PET-OMat-S+D3(BJ) (machine-learned potential) gives RuNbAs (F-43m) a shear modulus (Hill average) of 64.40 GPa, a Young's modulus (Hill average) of 173.2 GPa, an elastic constant C11 of 255.4 GPa, an elastic constant C12 of 151.1 GPa, an elastic constant C44 of 74.15 GPa and a Poisson's ratio (Hill average) of 0.345.
Stillinger-Weber (force field) predicts that Hg2Cd2SSeTe2 (Amm2) has a shear modulus (Hill average) of 20.53 GPa, a Young's modulus (Hill average) of 53.93 GPa, a highest zone-centre vibration of the computed cell of 340.1 cm⁻¹, an energy of mixing from Hg4SSeTe2 and Cd4SSeTe2 in the Amm2 structure of -1.021 meV/atom, a Poisson's ratio (Hill average) of 0.314 and a longitudinal speed of sound in a polycrystal of 3.315 km/s.
DFT-HSE06 gives Ru2LaB2 (I4/mmm) (remark: doubtful: the cell is unstable against strain in DFT) a shear modulus (Hill average) of 53.96 GPa, a Young's modulus (Hill average) of 142.3 GPa, an elastic constant C11 of 306.2 GPa, an elastic constant C12 of 137.4 GPa, an elastic constant C13 of 37.29 GPa and an elastic constant C33 of 201.9 GPa.
PET-OMat-S+D3(BJ) (machine-learned potential) gives Ga3InTe3Se (P3m1) a shear modulus (Hill average) of 16.63 GPa, a Young's modulus (Hill average) of 41.70 GPa, an elastic constant C11 of 68.42 GPa, an elastic constant C12 of 20.77 GPa, an elastic constant C13 of 10.91 GPa and an elastic constant C33 of 42.02 GPa.
PET-OMat-S (machine-learned potential) gives In4Ni (Pm-3m) a shear modulus (Hill average) of 16.39 GPa, a Young's modulus (Hill average) of 44.24 GPa, an elastic constant C11 of 103.2 GPa, an elastic constant C12 of 21.89 GPa, an elastic constant C44 of 7.96 GPa and a Poisson's ratio (Hill average) of 0.349.
SevenNet-0 (machine-learned potential) predicts that InV4C2Sb (P-6m2) has a shear modulus (Hill average) of 46.83 GPa, a Young's modulus (Hill average) of 127.4 GPa, an elastic constant C11 of 217.9 GPa, an elastic constant C12 of 135.7 GPa, an elastic constant C13 of 108.7 GPa and an elastic constant C33 of 225.5 GPa.
PET-OMat-S (machine-learned potential) predicts that TaNbNi2 (P4/mmm) has a shear modulus (Hill average) of 50.62 GPa, a Young's modulus (Hill average) of 139.0 GPa, an elastic constant C11 of 216.6 GPa, an elastic constant C12 of 203.0 GPa, an elastic constant C13 of 127.7 GPa and an elastic constant C33 of 288.0 GPa.
PET-OMAD-S+D3(BJ) (machine-learned potential) predicts that Al4Se3S3 (P1) has a shear modulus (Hill average) of 26.09 GPa, a Young's modulus (Hill average) of 64.47 GPa, a highest zone-centre vibration of the computed cell of 444.1 cm⁻¹, an energy of mixing from Al2Se3 and Al2S3 in the Cc structure of 5.243 meV/atom, a Poisson's ratio (Hill average) of 0.235 and a longitudinal speed of sound in a polycrystal of 4.726 km/s.